Calculated properties

formula & space group & case & theory & remark & result \\
\hline
Sr-Mg-Au compound Sr$_2$MgAu & P4/mmm & (110)-oriented surface, d$_{slab}$ = 13.4 Å & HSE06 & - & electron work function 2.60 eV \\
strontium calcium iodide (Sr$_2$CaI$_6$) & - & neutral vacant Ca site (Va$_\text{Ca}$) in a sheet, cell size N$_{atoms}$ = 45 & r2SCAN+D3(BJ)-ATM & - & net spin magnetisation per cell 2 Bohr magnetons; largest local magnetic moment (spin contribution) 0.415 Bohr magnetons \\
(010) AlAs$_2$Ga$_2$N surface & Cm & d$_{slab}$ = 3.7 Å & r2SCAN+SOC & - & E$_{vac}$ − E$_{VBM}$ 5.79 eV \\
3R-silver indium oxide & - & Nb substituting for Ag (Nb$_\text{Ag}$), 1 of 7 replaced & PBEsol & doubtful: the moment doesn't fit the electron count, so bands are partly filled on this k-mesh & net spin magnetisation per cell 2.572 Bohr magnetons; largest local magnetic moment (spin contribution) 0.866 Bohr magnetons \\
Ca4InSb & P4/mmm & neutral Ca vacancy, 24-atom cell & TM & - & density of states within about 0.4 eV of the Fermi energy 0.529 states/eV per atom \\
platinum silver sulfide (Pt$_2$AgS$_4$) & I4$_1$/amd & Te substituting for S (Te$_\text{S}$), 1 of 16 replaced & r2SCAN & - & density of states within about 0.4 eV of the Fermi energy 0.496 states/eV per atom \\
cubic Laves phase Cr$_2$Nb & - & Cd substituting for Cr (Cd$_\text{Cr}$), 1 of 16 replaced & OFR2 & - & density of states within about 0.4 eV of the Fermi energy 0.950 states/eV per atom \\
AlAs$_2$B$_4$In$_3$Sb$_6$ & Cm & - & r2SCAN+rVV10 & - & enthalpy of formation 0.25 eV/atom \\
Rh7Pt5 & C2/m & Au substituting for Rh (next to 5 Pt and 7 Rh), 1 in 21 & SevenNet-0 (machine-learned potential) & - & substitution energy E$_{sub}$ 0.54 eV \\
indium aluminum fluoride (In$_2$AlF$_6$) & C2/m & - & PBEsol & - & K$_0$ 52 GPa \\
Ga$_2$InSe$_2$Te & Cm & 2D form, 2-layer-thick film & rVV10 & doubtful & E$_{vac}$ − E$_{VBM}$ 5.18 eV \\
HRhS$_2$ & Pmn2$_1$ & 2D form, 3-layer-thick film & TM & - & E$_{vac}$ − E$_{CBM}$ 4.73 eV \\